Computed values

Crystal & Symmetry & Theory & Result \\
\hline
monoclinic PaI$_4$ & C2/c, #15 & r²SCAN+rVV10 & m*$_{DOS}$ (electrons) 21 m₀; 300 K effective density of conduction-band states N$_C$ 2.4e+21 per cm³; energy of the next same-spin conduction band above the lowest conduction band 0.11 eV; density of states effective mass of holes 28 m₀; effective DOS N$_v$ (T = 300 K) 3.7e+21 per cm³; valence-band separation E$_{v1}$ − E$_{v2}$ within the VBM spin channel 1.12 eV \\
monoclinic CoTi$_2$O$_5$ & C2/c, #15 & r²SCAN+U & m*$_{DOS}$ (electrons) 9.4 m₀; 300 K effective density of conduction-band states N$_C$ 7.3e+20 per cm³; energy of the next same-spin conduction band above the lowest conduction band 0.01 eV; effective mass of holes 2.5 m₀; density of states effective mass of holes 3.3 m₀; effective DOS N$_v$ (T = 300 K) 1.5e+20 per cm³ \\
triclinic VSb$_4$O$_{12}$ & P1, #1 & r²SCAN+U & m*$_{DOS}$ (electrons) 2.3 m₀; 300 K effective density of conduction-band states N$_C$ 8.8e+19 per cm³; energy of the next same-spin conduction band above the lowest conduction band 0.15 eV; ΔE from CBM to opposite-spin CBM 0.07 eV; effective mass of holes 12 m₀; density of states effective mass of holes 7.7 m₀ \\
tetragonal Nb$_4$Co$_5$As$_5$ & I-4, #82 & r2SCAN meta-GGA & m*$_{DOS}$ (electrons) 4.4 m₀; 300 K effective density of conduction-band states N$_C$ 2.3e+20 per cm³; ΔE to next CB 0.00 eV; effective mass of holes 5.2 m₀; density of states effective mass of holes 9.3 m₀; effective DOS N$_v$ (T = 300 K) 7.2e+20 per cm³ \\
monoclinic Na$_3$PtF$_7$ & Cm, #8 & r2SCAN meta-GGA & m*$_{DOS}$ (electrons) 5.2 m₀; 300 K effective density of conduction-band states N$_C$ 3e+20 per cm³; ΔE to next CB 0.16 eV; density of states effective mass of holes 23 m₀; effective DOS N$_v$ (T = 300 K) 2.9e+21 per cm³; energy offset between the first and second valence bands 0.27 eV \\
monoclinic Ag$_3$IO$_6$ & C2/m, #12 & r2SCAN meta-GGA & m*$_{DOS}$ (electrons) 5.4 m₀; 300 K effective density of conduction-band states N$_C$ 3.1e+20 per cm³; ΔE to next CB 1.89 eV; effective mass of holes 2.5 m₀; density of states effective mass of holes 3.7 m₀; effective DOS N$_v$ (T = 300 K) 1.8e+20 per cm³ \\
monoclinic Rb$_2$BaAs$_2$O$_6$ & C2/m, #12 & r2SCAN meta-GGA & m*$_{DOS}$ (electrons) 1.3 m₀; 300 K effective density of conduction-band states N$_C$ 3.8e+19 per cm³; ΔE to next CB 1.03 eV; effective mass of holes 1.7 m₀; density of states effective mass of holes 3.7 m₀; effective DOS N$_v$ (T = 300 K) 1.8e+20 per cm³ \\
monoclinic C$_7$H$_4$CdN$_4$O$_3$ & P2$_1$/c, #14 & r²SCAN+rVV10 & m*$_{DOS}$ (electrons) 6.1 m₀; 300 K effective density of conduction-band states N$_C$ 3.8e+20 per cm³; ΔE to next CB 0.00 eV; effective mass of holes 30 m₀; density of states effective mass of holes 16 m₀; effective DOS N$_v$ (T = 300 K) 1.5e+21 per cm³ \\
Ba2GeS4 & P21/m & r²SCAN+rVV10 & m*$_{DOS}$ (electrons) 1.3 m₀; 300 K effective density of conduction-band states N$_C$ 3.9e+19 per cm³; ΔE to next CB 0.18 eV; effective mass of holes 0.76 m₀; density of states effective mass of holes 1.8 m₀; effective DOS N$_v$ (T = 300 K) 6.2e+19 per cm³ \\
triclinic C$_6$H$_6$FeN$_3$O$_2$S & P-1, #2 & r²SCAN+rVV10 & m*$_{DOS}$ (electrons) 18 m₀; 300 K effective density of conduction-band states N$_C$ 1.8e+21 per cm³; ΔE to next CB 0.53 eV; effective mass of holes 7.1 m₀; density of states effective mass of holes 6.1 m₀; effective DOS N$_v$ (T = 300 K) 3.7e+20 per cm³ \\
orthorhombic Cs$_3$Sr$_2$Br$_4$Cl$_3$ & Imm2, #44 & r²SCAN+rVV10 & m*$_{DOS}$ (electrons) 0.41 m₀; 300 K effective density of conduction-band states N$_C$ 6.5e+18 per cm³; ΔE to next CB 0.51 eV; effective mass of holes 8.3 m₀; density of states effective mass of holes 9.9 m₀; effective DOS N$_v$ (T = 300 K) 7.8e+20 per cm³ \\
monoclinic Na$_3$BeO$_3$ & P2$_1$/c, #14 & r2SCAN meta-GGA & m*$_{DOS}$ (electrons) 12 m₀; 300 K effective density of conduction-band states N$_C$ 1e+21 per cm³; energy of the next same-spin conduction band above the lowest conduction band 0.00 eV; ΔE from CBM to opposite-spin CBM 3.48 eV; effective mass of holes 16 m₀; density of states effective mass of holes 13 m₀ \\
tetragonal Mg$_2$SnSiAs$_4$ & I-4, #82 & r²SCAN+rVV10 & m*$_{DOS}$ (electrons) 0.23 m₀; 300 K effective density of conduction-band states N$_C$ 2.8e+18 per cm³; ΔE to next CB 0.12 eV; effective mass of holes 0.61 m₀; density of states effective mass of holes 1.0 m₀; effective DOS N$_v$ (T = 300 K) 2.7e+19 per cm³ \\
C4H8AgFN8 & P-1 & r²SCAN+rVV10 & m*$_{DOS}$ (electrons) 3.0 m₀; 300 K effective density of conduction-band states N$_C$ 1.3e+20 per cm³; ΔE to next CB 0.31 eV; effective mass of holes 4.1 m₀; density of states effective mass of holes 3.8 m₀; effective DOS N$_v$ (T = 300 K) 1.9e+20 per cm³ \\
C12H14N2O & P-1 & r²SCAN+rVV10 & m*$_{DOS}$ (electrons) 4.6 m₀; 300 K effective density of conduction-band states N$_C$ 2.4e+20 per cm³; ΔE to next CB 0.12 eV; effective mass of holes 16 m₀; density of states effective mass of holes 11 m₀; effective DOS N$_v$ (T = 300 K) 9.8e+20 per cm³ \\
Tb(SeO3)Cl & Pnma & r2SCAN meta-GGA & m*$_{DOS}$ (electrons) 13 m₀; 300 K effective density of conduction-band states N$_C$ 1.1e+21 per cm³; ΔE to next CB 0.00 eV; effective mass of holes 4.4 m₀; density of states effective mass of holes 7.5 m₀; effective DOS N$_v$ (T = 300 K) 5.2e+20 per cm³ \\